Within r2SCAN meta-GGA, a Ga atom (bonded to 4 O; 3.74 Å from the defect) at an O vacancy (charge +2; the missing O was bonded to 1 Ga and 2 Zn; nearest metals Zn at 2.2 Å, Ga at 2.3 Å, Zn at 2.5 Å, Zn at 3.1 Å and Ga at 3.7 Å) in amorphous InGaZnO4 of low density (5.53 g/cm³) (remark: such values missed their lab check; a learned potential made the glass) is found to have a ⁷¹Ga C_Q of 10.4 MHz and an electric-field-gradient (EFG) asymmetry η of 0.39.